First-principles data

transition-state theory on HSE06-D3(BJ)//r2SCAN+rVV10 run on hydroxylated m-ZrO₂(1̄11), bridging OH coverage 4.5 nm⁻², reaction O-H* + HfCl4 → O-HfCl3* + HCl at a full inhibitor layer of (dimethylamino)trimethylsilane (bound by SiMe3(NMe2) + H* → SiC3H9* + C2H7N; 3.0 per nm²), less one molecule per cell,, 1.33 nm² supercell, gas pressure 10 Pa (remark: not checked against measurements; with estimated vibrations) finished: log10 of the net rate per site in s⁻¹, ignoring competing reactions (150 °C) = 3.6, log10 of the net rate per site in s⁻¹, ignoring competing reactions (250 °C) = 4.1, log10 of the net rate per site in s⁻¹, ignoring competing reactions (350 °C) = 4.1
r2SCAN+rVV10 run on initially bare amorphous HfO2, after replacing 5.0 O per nm² by S, 1.20 nm² cell (remark: a rebuilt layer, which a real surface needn't reach; one patch of a glass that a learned potential made) finished: mean Bader charge (added S bonded to 3 Hf) = -1.17 e, mean S-Hf bond length (added S bonded to 3 Hf) = 2.589 Å
rev-vdW-DF2 run on NiCp adsorbed on Al/Ni-terminated NiAl(110) precovered with 0.6 Ni(Cp) per nm², supercell area of 1.64 nm² (remark: this method missed its lab check on clean surfaces; the clean surface's cell may differ in width) finished: change in adsorption energy from the clean surface (positive if weaker) = 0.06 eV
rev-vdW-DF2//r2SCAN+rVV10 run on initially bare amorphous Al2O3, after adsorbing 5.4 HF per nm², removal of one surface atom as AlF3(g), 1.11 nm² cell (remark: not checked against measurements; a rebuilt layer, which a real surface needn't reach; an upper bound; one patch of a glass that a learned potential made; the slab may be too thin) finished: removal energy (at the easiest site found, with any ligands taken from the surface) = 4.99 eV
r2SCAN+rVV10 + harmonic transition-state theory on rescaled r2SCAN geometries and vibrations run on hexagonal TaN (tantalum(III) nitride) [No. 189], Hᵢ diffusion, without tunneling correction, fastest diffusion direction [001] (remark: not checked against measurements) finished: log10 of the diffusivity in m²/s (100 °C) = -38.5, log10 of the diffusivity in m²/s (400 °C) = -23.9, log10 of the diffusivity in m²/s (800 °C) = -17.1, activation energy of diffusion (Arrhenius slope at 400 °C) = 2.44 eV, log10 of the diffusion prefactor D0 in m²/s (400 °C) = -5.6
harmonic transition-state theory on RPBE//rev-vdW-DF2 run on SiHF* → SiF* + H* on the Si-terminated NbSi₂(101̄2) surface finished: log10 of the backward rate constant in s⁻¹ (300 °C, per site at unit coverages) = 8.9
ωB97M-V//ωB97X-D3(BJ) run on the gas-phase dissociation c-C4H2F6 → C4HF6 (SMILES FC1(F)[CH]C(F)(F)C1(F)F) + H, parent molecule: 1,1,2,2,3,3-hexafluorocyclobutane (remark: not checked against measurements) finished: bond dissociation energy at 0 K = 4.43 eV
GGA-PBEsol run on titanium-doped, cation-deficient GaN, hexagonal BN-like polymorph with planarity enforced, 18.8% dopant and 6.25% compensating vacancies on cation sites, stress-free, Ga₃₆Ti₉N₄₈ SQS supercell, one configuration (remark: not checked against measurements) finished: energy relative to the wurtzite phase = 257.1 meV per formula unit
HSE run on 4H-carborundum [No. 186], B_{Si}–Hᵢ complex, 4H polytype, charge -1, spin 1/2, on the hexagonal site of Si, about C3v symmetry, nucleus: B with 3 C at 1.66 to 1.67 Å and 1 H at 1.71 Å, part of the defect and with the most spin (remark: in a test radical the isotropic part was over 25% off the all-electron value) finished: isotropic ¹¹B hyperfine coupling a = 51.0 MHz, axial ¹¹B hyperfine coupling b (A∥ = a + 2b) = 24.2 MHz
ωB97M-V/SMD//B3LYP-D4 with no outer waters run on aqueous [HfF4(H2O)2], octahedral, singlet finished: intrinsic atomic orbital charge on Hf = 1.92 e, mean intrinsic atomic orbital charge per F ligand = -0.58 e, mean intrinsic atomic orbital charge per water ligand = 0.20 e, intrinsic atomic orbital charge on the most positive H = 0.449 e
rev-vdW-DF2 run on loss of one H atom from adsorbed BH₃ to the Ru(101̄1) surface, leaving BH₂* and H* (remark: this method missed its lab check) finished: activation barrier from the adsorbed reactant = 0.16 eV, energy of the transition state relative to the gas-phase reactant = -2.85 eV
optB88-vdW//r2SCAN+rVV10 run on clean Cu(111), reaction Ru(tmm)(CO)3 → Ru(tmm)(CO)2* + CO* (Ru(tmm)(CO)3 = tricarbonyl(trimethylenemethane)ruthenium) at a full inhibitor layer of hexanethiol (bound by HexSH → C6H13S* + ½ H2; 6.1 per nm²), surface cell area 1.48 nm² (remark: not checked against measurements; a surface atom is drawn up, over an unknown barrier; from a constrained structure, not a true saddle) finished: transition-state energy (relative to the separated reactants) = 8.21 eV, activation barrier (from the adsorbed state) = 8.58 eV, shift of the transition-state energy by the inhibitor (inhibited less uninhibited surface, each at its best site) = 8.25 eV
GGA-PBEsol run on orthorhombic ZrSi (zirconium monosilicide) [No. 63], Zrᵢ (remark: the same calculation in r2SCAN missed its lab check on diffusion in compounds; its lowest form is Zr on Si's site plus Si interstitial; a lower path may exist) finished: migration barrier (along c) = 1.14 eV, activation energy of diffusion, formation plus migration (along c, stoichiometric crystal at 300 °C) = 9.14 eV, migration barrier counted from the lowest metastable state on its path (along c) = 0.28 eV
GGA-PBEsol run on Be-alloyed rock-salt MgO containing 1 Be in place of Mg per 16 formula units, (001) film clamped to the lattice of NbN, space group Cm, pseudocubic axes a ≤ b (remark: not checked against measurements) finished: lattice constant a = 4.381 Å, lattice constant b = 4.381 Å, lattice constant c = 4.090 Å, volume per formula unit = 19.63 Å³, largest deviation of a cell angle from 90° = 0.2 degrees
ωB97M-V//ωB97X-D3(BJ) run on the gas-phase dissociation SiHFClI⁻ → SiFClI⁻ + H (remark: not checked against measurements) finished: dissociation energy at 0 K = 1.54 eV
r2SCAN with semicore states run on amorphous indium-gallium oxide (1:5 In:Ga), O atom (bonded to 2 In and 2 Ga at 1.86 to 2.36 Å), defect-free, melt-quenched sample 1 (remark: such values missed their lab check; a learned potential made the glass) finished: quadrupole coupling C_Q of ¹⁷O = -3.21 MHz
rev-vdW-DF2 run on the reaction MoO(OH)Cl2* → MoO2Cl2* + H* on Si-terminated tetragonal MoSi2(112) (remark: this method puts whole depositions too far uphill) finished: reaction energy (each species adsorbed separately) = -0.23 eV
HSE06 ΔSCF on r2SCAN geometries run on quartz (silicon(IV) oxide) [No. 154], Mg_{Si}–Hᵢ complex, charge -1, atom: Mg with 4 O at 1.84 to 2.07 Å, part of the defect (remark: such values missed their lab check, which had only other elements; the frozen core may make Mg's shifts 10 to 20% too large) finished: core-level Mg 2p binding-energy shift (relative to Mg on Si's site at charge -2) = 1.84 eV
r2SCAN+rVV10//rev-vdW-DF2 run on C₂H₅(ads) on Pt(111), supercell area of 1.29 nm² finished: mean formation energy per adsorbate (0.8 per nm², against CH4(g) and H2(g)) = 0.66 eV, mean formation energy per adsorbate (3.1 per nm², against CH4(g) and H2(g)) = 0.70 eV, mean formation energy per adsorbate (3.9 per nm², against CH4(g) and H2(g)) = 0.72 eV, mean formation energy per adsorbate (4.7 per nm², against CH4(g) and H2(g)) = 0.74 eV, mean formation energy per adsorbate (5.4 per nm², against CH4(g) and H2(g)) = 0.79 eV, mean formation energy per adsorbate (6.2 per nm², against CH4(g) and H2(g)) = 0.92 eV
DD-r2SCAN + one-dimensional multiphonon theory with HSE06 coupling run on c-diindium trioxide, Ni_{In}, on In bonded to 6 O at 2.18 Å on average, magnetization 1 μB per cell at charge 0 and 2 μB per cell at charge -1 (remark: such values missed their lab check badly, and real capture can be far faster) finished: direct multiphonon capture cross-section at 300 K (electron capture at charge 0) = 6.6e-17 cm²
DD-RSH-CAM run on GaAs (gallium monoarsenide), Ge_{Ga} (remark: this method missed its lab check) finished: highest stable charge = 1 e, lowest stable charge = 0.00 e
transition-state theory on optB88-vdW//r2SCAN+rVV10 run on clean Mo(110), reaction [C2H5O]* + Ru(tmm)(CO)3 → [C2H5O]Ru(tmm)(CO)2* + CO (Ru(tmm)(CO)3 = tricarbonyl(trimethylenemethane)ruthenium) at a full inhibitor layer of ethanol (bound by EtOH → C2H5O* + ½ H2; 5.9 per nm²), less one molecule per cell,, 1.54 nm² supercell, gas pressure 10 Pa (remark: not checked against measurements; a lower path may exist; from a constrained structure, not a true saddle; the reference layer relaxed to a lower form; the top may be a constrained point on the way into the layer; with estimated vibrations) finished: log10 of the rate constant of the reaction from the adsorbed state in s⁻¹ (250 °C) = 3.5
r2SCAN+rVV10 run on β-phase ZrF₄(1̄11), ligand transfer F* + SiCl4 → Cl* + SiFCl3, which hands Cl to a top Zr atom (originally bonded to 6 F), 1.80 nm² supercell finished: Bader charge of the reacting Zr atom at the transition state = 2.85 e, Bader charge of the reacting F atom at the transition state = -0.84 e, Bader charge of the reacting Si atom at the transition state = 3.04 e, Bader charge of the reacting Cl atom at the transition state = -0.64 e
HSE06 on r2SCAN geometries run on amorphous indium-gallium oxide (3:1 In:Ga), In atom (bonded to 6 O; 3.91 Å from the defect) at interstitial H (charge +1; as a hydroxyl; nearest metals In at 2.7 Å, In at 2.8 Å, In at 2.8 Å, In at 3.0 Å and In at 3.0 Å) (remark: such values missed their lab check, which had only other elements; a learned potential made the glass; includes a lasting rearrangement of the glass) finished: quadrupole coupling C_Q of ¹¹⁵In = -190 MHz
r2SCAN-D4/SMD//B3LYP-D4 with 12 explicit outer waters run on aqueous half-reaction [SnCl2(OH)2(H2O)2] + 2 H⁺ + 2 e⁻ ⇌ [SnCl2(H2O)2] + 2 H2O (remark: the method's mean absolute error on like measurements is 0.30 V) finished: standard reduction potential vs SHE = 0.05 V
LAK on r2SCAN geometries run on amorphous InGaZnO4 (cooled at 3 K/ps), O atom (neighbours Ga at 1.80 Å (which has 4 O), Ga at 1.85 Å (4 O), In at 2.16 Å (6 O); 3.65 Å from the defect) at an O vacancy holding one H (charge +1; as H on metal; the missing O was bonded to 1 In, 1 Ga and 2 Zn; nearest metals Zn at 1.8 Å, In at 2.2 Å, Zn at 2.3 Å, Zn at 3.0 Å and Ga at 3.1 Å) (remark: such values missed their lab check; a learned potential made the glass) finished: quadrupole coupling C_Q of ¹⁷O = 4.90 MHz, field-gradient asymmetry η = 0.39
HSE run on near-interface C_O in a-SiO₂/a-InGaZnO₄ (model 2), depth in a-InGaZnO₄ = 2.0 Å, relative to interface 1 (remark: one site in one model; one charge is only metastable; the glass itself may hold the carrier; a nearby site is lower; a lower state of another sort isn't counted; includes a wider rearrangement of the stack; an unsure charge correction; this method missed its lab check) finished: transition level above valence band of amorphous InGaZnO4 (+3/+2) = 2.74 eV
r2SCAN-D4//ωB97X-D3(BJ) run on reaction Si(SiH₃)₂(g) + e⁻ → Si(SiH₃)⁺(g) + SiH₃(g) + 2e⁻ (remark: not checked against measurements) finished: thermochemical threshold energy at 0 K = 10.42 eV
HSE06 on r2SCAN geometries run on amorphous In-Ga-Zn oxide (In:Ga:Zn = 1:2:1), O atom (neighbours Ga at 1.86 Å (which has 3 O), Zn at 1.96 Å (4 O), In at 2.17 Å (6 O); 3.42 Å from the defect) at an O vacancy holding one H (charge 0; as H on metal; the missing O was bonded to 2 In and 1 Ga; nearest metals Zn at 1.7 Å, Ga at 1.9 Å, In at 2.4 Å, In at 2.5 Å and In at 3.8 Å) (remark: not checked against measurements; a learned potential made the glass; it may ionize in a larger cell; this form is never the stable one in HSE06) finished: isotropic ¹⁷O hyperfine coupling = -77.0 MHz, principal ¹⁷O hyperfine value (smallest in size) = -66.0 MHz, principal ¹⁷O hyperfine value (middle in size) = -66.0 MHz, principal ¹⁷O hyperfine value (largest in size) = -99.0 MHz
GGA-PBEsol run on L12 scandium trialuminide, Fe_{Sc} (remark: not checked against measurements) finished: change in formation energy at a hydrostatic volume change of -1.5% = -85 meV, change in formation energy at a hydrostatic volume change of +1.5% = 81 meV, change in formation energy at -2% biaxial strain in the (001) plane = -211 meV, change in formation energy at +2% biaxial strain in the (001) plane = 137 meV, change in formation energy at -1% strain under uniaxial stress along [100] = -40 meV, change in formation energy at +1% strain under uniaxial stress along [100] = 30 meV
r2SCAN+rVV10 run on Si(100)-2×1 surface saturated with H–Si–Si–OH dimers, all oriented the same way within a row, surface Si atom (bonded to O and 2 Si, and to C of the adsorbate; 1.4 Å below the adsorbate-free surface's top heavy atom) beside reacted C2H4 (inserted into a surface Si-Si bond), at a coverage of 0.85/nm² (remark: other products may be lower) finished: bond length Si-O = 1.67 Å, shortest bond length Si-Si = 2.35 Å, longest bond length Si-Si = 2.37 Å, bond length Si-C (to the adsorbate) = 1.90 Å
ωB97X-D3(BJ) run on gaseous Ga(EtCp)Me⁻, singlet, rearranged, anion of: (ethylcyclopentadienyl)(methyl)gallium finished: zero-point energy = 4.687 eV